Computed values

r²SCAN run on triclinic AlAg2BaF8 in P-1 finished: net magnetization = 0.1 μ_B/atom
r²SCAN run on YFe3CoB in P6/mmm finished: net magnetization = 0.0 μ_B/atom; vs experiment: saturation moment per atom = 1.02 μB
r2SCAN+U run on Fe3(PO4)2(OH)2 in P21/c finished: net magnetization = 0.0 μ_B/atom
r2SCAN+U run on monoclinic Fe6MnBa7F34 in C2/m finished: net magnetization = 0.1 μ_B/atom